DFT results

## half-Heusler NiMnSb [F-43m], neutral Mn vacancy, 24-atom cell, from the pure elements
PET-OMat-S (machine-learned potential) results
formation energy: 0.77 eV

## HfNi$_{6}$Si$_{4}$ [P$\bar{6}$m2], neutral Si vacancy (9-fold site), 33-atom supercell, referenced to the pure elements
PBEsol results
formation energy: 3.05 eV

## RhHg$_{2}$ [P4/mmm], neutral Rh vacancy, rhodium-rich, 24 atoms/cell
r2SCAN+SOC results
formation energy: 0.72 eV

## Ga$_{8}$N$_{3}$P$_{3}$Sb$_{2}$ [Pm], neutral Ga vacancy (site 2 of 8), 32-atom supercell, referenced to the pure elements
PBEsol results
formation energy: 2.25 eV

## Cu2O3 [Cmmm], neutral Cu vacancy (site 1 of 3), 30-atom cell, Cu-rich
PBEsol results
remark: doubtful
formation energy: 4.33 eV

## HfTiIr$_{2}$Co$_{2}$Zn$_{2}$ [P$\bar{4}$m2], neutral Ir vacancy, 32-atom supercell, referenced to the pure elements
r²SCAN results
formation energy: 2.34 eV

## Ti$_{2}$Sn [I4/mmm], neutral Ti-on-Sn antisite defect, tin-rich, 27 atoms/cell
r2SCAN+D3(BJ) results
formation energy: 1.48 eV

## Ca$_{3}$Mg$_{7}$Ag$_{4}$ [C2/m], neutral Mg self-interstitial, 42-atom supercell, referenced to the pure elements
PBEsol results
formation energy: 0.63 eV

## Ru2RhCo3Al6 [Pm], neutral Co vacancy (site 2 of 3), 36-atom cell, from the pure elements
r²SCAN results
formation energy: 1.40 eV

## Zr3NbAl2C2 [P3m1], neutral Al vacancy (next to 6 Al, 3 Nb and 3 Zr), 32-atom cell, from the pure elements
PBEsol results
formation energy: 3.14 eV

## InGa$_{3}$P$_{2}$As$_{2}$ [Pmm2], neutral H interstitial, 32-atom supercell, referenced to the pure elements
AM05 results
remark: doubtful: it includes the strain energy of another functional's geometry
formation energy: 1.68 eV

## NiCu$_{2}$In [P4/mmm], neutral Ni-on-Cu antisite defect, 32-atom supercell, referenced to the pure elements
MACE-MPA-0 (machine-learned potential) results
formation energy: -0.09 eV

## WPt$_{2}$Ge$_{3}$ [Pmc2$_{1}$], neutral Ge self-interstitial, 24-atom supercell, referenced to the pure elements
r²SCAN results
formation energy: 5.13 eV

## V$_{7}$Pd [I4/mmm], neutral vanadium vacancy (next to 4 Pd and 10 V), vanadium-rich, 32 atoms/cell
PBEsol results
formation energy: 2.46 eV

## Y4AsTe3 [Cmmm], neutral Te vacancy (site 2 of 2), 32-atom cell, from the pure elements
PBEsol results
formation energy: 3.49 eV

## Sr2Mg3GaSn4 [P-4m2], neutral Sn vacancy (site 3 of 3), 30-atom cell, from the pure elements
HSE06 results
remark: doubtful: it includes the strain energy of another functional's geometry
formation energy: 1.39 eV